{"compound": "BiSb3In4O12", "space_group": "Pm, monoclinic", "method": "r²SCAN+D4", "remark": "doubtful: it includes the strain energy of another functional's geometry", "ΔHf [eV per atom]": -1.6}
{"compound": "Nb3MoRu2", "space_group": "Cmmm", "method": "PBEsol", "ΔHf [eV per atom]": -0.2}
{"compound": "YLiSSe", "space_group": "Cmm2, orthorhombic", "method": "r²SCAN+SOC", "directional harmonic mean hole mass ⟨1/mh*⟩⁻¹ [m0]": 0.489}
{"compound": "WH", "space_group": "P63/mmc", "method": "PBEsol", "density of electronic states g(E) within roughly 0.2 eV on either side of the Fermi level [states/eV per atom]": 0.331, "Fermi velocity averaged over the Fermi surface [10⁵ m/s]": 4.871}